Calculated properties

perovskite BaZrO3 with 1 In for Zr and 1 F for O in 8 formula units, lowest arrangement found, stress-free, space group Pm, pseudocubic axes a ≤ b ≤ c, single domain at 0 K and fixed strain
functional: r2SCAN+rVV10 with PBEsol's Born charges and ε∞
remark: not checked against measurements; the cell is polar, so this may be a frozen ferroelectric's response; its symmetry isn't settled
large-signal ε_r (E ∥ c, ±1 MV/cm): 44.1
polarization change ΔP from 0 to 1 MV/cm along the stiffer of the ±c directions: 3.80 μC/cm2
volumetric energy density stored at a c-axis bias of 1 MV/cm of the stiffer polarity: 1.88 J/cm³
induced polarization P_ind at E = 1 MV/cm (along c, softer polarity): 3.82 μC/cm2
c-axis energy storage density (ESD) at 1 MV/cm for the softer polarity: 1.90 J/cm³

Ruddlesden-Popper phase Sr5Ti4O13 with 2 Zr substituted for Ti in a cell of 2 formula units, lowest arrangement found, stress-free, space group Cc, the ideal Ruddlesden-Popper cell's axes a ≤ b, single domain at 0 K and fixed strain
functional: DFT-PBEsol
remark: the same calculation in r2SCAN+rVV10 missed its lab check; seems to include a switch that may be irreversible; the cell is polar, so this may be a frozen ferroelectric's response
secant permittivity along b between ±1 MV/cm: 189
change in b-axis polarization from 0 to 1 MV/cm, for the stiffer sign of the field: 11.92 μC/cm2
stored energy density at 1 MV/cm along the b axis for the stiffer field polarity: 5.02 J/cm³
change in polarization on applying 1 MV/cm along the softer of the ±b directions: 21.42 μC/cm2
W_st (1 MV/cm, E ∥ b, softer sense): 6.31 J/cm³